{"compound": "gaseous Sn(O)Me2", "system": "name: dimethyloxotin", "method": "binary-encounter-Bethe (BEB) theory on Hartree-Fock orbitals with an ωB97M-V threshold", "remark": "not checked against measurements", "total electron-impact ionization cross section at 70 eV [Å²]": 11.9, "total electron-impact ionization cross section at 100 eV [Å²]": 11.5, "total electron-impact ionization cross section at 200 eV [Å²]": 9.02, "total electron-impact ionization cross section at 500 eV [Å²]": 5.25, "total electron-impact ionization cross section at 1000 eV [Å²]": 3.17}
{"compound": "gaseous RuH2(CO)", "system": "name: carbonyldihydridoruthenium", "method": "binary-encounter-Bethe (BEB) theory on Hartree-Fock orbitals with an ωB97M-V threshold", "remark": "not checked against measurements; Hartree-Fock's electronic state may differ from DFT's", "total electron-impact ionization cross section at 70 eV [Å²]": 9.54, "total electron-impact ionization cross section at 100 eV [Å²]": 9.42, "total electron-impact ionization cross section at 200 eV [Å²]": 7.73, "total electron-impact ionization cross section at 500 eV [Å²]": 4.69, "total electron-impact ionization cross section at 1000 eV [Å²]": 2.89}
{"compound": "gaseous AlMe2(SiMe3)", "system": "name: dimethyl(trimethylsilyl)aluminium", "method": "binary-encounter-Bethe (BEB) theory on Hartree-Fock orbitals with an ωB97M-V threshold", "remark": "not checked against measurements", "total electron-impact ionization cross section at 70 eV [Å²]": 21.6, "total electron-impact ionization cross section at 100 eV [Å²]": 20.6, "total electron-impact ionization cross section at 200 eV [Å²]": 15.7, "total electron-impact ionization cross section at 500 eV [Å²]": 8.98, "total electron-impact ionization cross section at 1000 eV [Å²]": 5.38}
{"compound": "gaseous LaH(vinyl)2", "system": "name: hydridodivinyllanthanum", "method": "binary-encounter-Bethe (BEB) theory on Hartree-Fock orbitals with an ωB97M-V threshold", "remark": "not checked against measurements; Hartree-Fock's electronic state may differ from DFT's", "total electron-impact ionization cross section at 70 eV [Å²]": 16.4, "total electron-impact ionization cross section at 100 eV [Å²]": 15.6, "total electron-impact ionization cross section at 200 eV [Å²]": 12.0, "total electron-impact ionization cross section at 500 eV [Å²]": 6.85, "total electron-impact ionization cross section at 1000 eV [Å²]": 4.11}
{"compound": "gaseous GaMe2(dmae)", "system": "name: (2-dimethylaminoethoxo)dimethylgallium", "method": "binary-encounter-Bethe (BEB) theory on Hartree-Fock orbitals with an ωB97M-V threshold", "remark": "not checked against measurements", "total electron-impact ionization cross section at 70 eV [Å²]": 22.2, "total electron-impact ionization cross section at 100 eV [Å²]": 22.0, "total electron-impact ionization cross section at 200 eV [Å²]": 17.9, "total electron-impact ionization cross section at 500 eV [Å²]": 10.8, "total electron-impact ionization cross section at 1000 eV [Å²]": 6.68}
{"compound": "gaseous GeCl2(thf)", "system": "name: dichloro(tetrahydrofuran)germanium", "method": "binary-encounter-Bethe (BEB) theory on Hartree-Fock orbitals with an ωB97M-V threshold", "remark": "not checked against measurements", "total electron-impact ionization cross section at 70 eV [Å²]": 20.4, "total electron-impact ionization cross section at 100 eV [Å²]": 19.8, "total electron-impact ionization cross section at 200 eV [Å²]": 15.6, "total electron-impact ionization cross section at 500 eV [Å²]": 9.09, "total electron-impact ionization cross section at 1000 eV [Å²]": 5.49}
{"compound": "gaseous TiF4(PMe3)", "system": "name: tetrafluoro(trimethylphosphine)titanium", "method": "binary-encounter-Bethe (BEB) theory on Hartree-Fock orbitals with an ωB97M-V threshold", "remark": "not checked against measurements; Hartree-Fock's electronic state may differ from DFT's", "total electron-impact ionization cross section at 70 eV [Å²]": 16.7, "total electron-impact ionization cross section at 100 eV [Å²]": 17.1, "total electron-impact ionization cross section at 200 eV [Å²]": 14.6, "total electron-impact ionization cross section at 500 eV [Å²]": 9.16, "total electron-impact ionization cross section at 1000 eV [Å²]": 5.71}
{"compound": "gaseous TeOBr", "system": "name: bromooxotellurium", "method": "binary-encounter-Bethe (BEB) theory on Hartree-Fock orbitals with an ωB97M-V threshold", "remark": "not checked against measurements", "total electron-impact ionization cross section at 70 eV [Å²]": 9.39, "total electron-impact ionization cross section at 100 eV [Å²]": 8.93, "total electron-impact ionization cross section at 200 eV [Å²]": 6.86, "total electron-impact ionization cross section at 500 eV [Å²]": 3.93, "total electron-impact ionization cross section at 1000 eV [Å²]": 2.36}
{"compound": "gaseous WCl4(NH2)", "system": "name: amidotetrachlorotungsten", "method": "binary-encounter-Bethe (BEB) theory on Hartree-Fock orbitals with an ωB97M-V threshold", "remark": "not checked against measurements; Hartree-Fock's electronic state may differ from DFT's", "total electron-impact ionization cross section at 70 eV [Å²]": 18.3, "total electron-impact ionization cross section at 100 eV [Å²]": 17.8, "total electron-impact ionization cross section at 200 eV [Å²]": 14.0, "total electron-impact ionization cross section at 500 eV [Å²]": 8.19, "total electron-impact ionization cross section at 1000 eV [Å²]": 4.95}
{"compound": "gaseous In(CF3)", "system": "name: (trifluoromethyl)indium", "method": "binary-encounter-Bethe (BEB) theory on Hartree-Fock orbitals with an ωB97M-V threshold", "remark": "not checked against measurements", "total electron-impact ionization cross section at 70 eV [Å²]": 7.93, "total electron-impact ionization cross section at 100 eV [Å²]": 8.32, "total electron-impact ionization cross section at 200 eV [Å²]": 7.50, "total electron-impact ionization cross section at 500 eV [Å²]": 4.95, "total electron-impact ionization cross section at 1000 eV [Å²]": 3.17}
{"compound": "gaseous GaH", "system": "name: gallium monohydride", "method": "binary-encounter-Bethe (BEB) theory on Hartree-Fock orbitals with an ωB97M-V threshold", "remark": "not checked against measurements", "total electron-impact ionization cross section at 70 eV [Å²]": 4.20, "total electron-impact ionization cross section at 100 eV [Å²]": 3.90, "total electron-impact ionization cross section at 200 eV [Å²]": 3.02, "total electron-impact ionization cross section at 500 eV [Å²]": 1.88, "total electron-impact ionization cross section at 1000 eV [Å²]": 1.21}
{"compound": "gaseous Zn(SiH3)2", "system": "name: bis(silyl)zinc", "method": "binary-encounter-Bethe (BEB) theory on Hartree-Fock orbitals with an ωB97M-V threshold", "remark": "not checked against measurements", "total electron-impact ionization cross section at 70 eV [Å²]": 12.0, "total electron-impact ionization cross section at 100 eV [Å²]": 11.2, "total electron-impact ionization cross section at 200 eV [Å²]": 8.59, "total electron-impact ionization cross section at 500 eV [Å²]": 5.06, "total electron-impact ionization cross section at 1000 eV [Å²]": 3.12}